Crystal & Space group & Theory & Remark & Conduction-band effective mass [m_e] \\
\hline
SrTiF6 & #225 & LDA & doubtful & 4.40 \\
MgSnGe2O6 & R3 & r2SCAN+rVV10 & - & 0.34 \\
Cs5CuSbAs & #160 & r2SCAN+D3(BJ)-ATM & - & 0.46 \\
MgAc2O4 & I4/mmm & N12 & - & 0.50 \\
C2MgN2S2 & #14 & rVV10 & - & 1.13 \\
NaBO2 & #15 & MGGAC & - & 0.59 \\
Na3AuI2 & #139 & r2SCAN & - & 0.60 \\
SrCa4CdTe6 & #12 & TASK & - & 1.01 \\
Zn7S5Te2 & #160 & r2SCAN & - & 0.17 \\
Cd2Mg3ZnS2Se4 & #1 & WC & - & 0.16 \\
YCuSeTe & #166 & PBEsol & - & 0.82 \\
SrIn2P2 & #166 & r2SCAN & - & 0.09 \\
LiAlSe2 & #164 & TASK & - & 0.39 \\
SbB3O6 & C2 & r2SCAN & - & 0.85 \\
CsK2TlCl4 & #10 & r2SCAN & - & 0.72 \\
PbCd2SeTe2 & #8 & TASK & - & 0.38 \\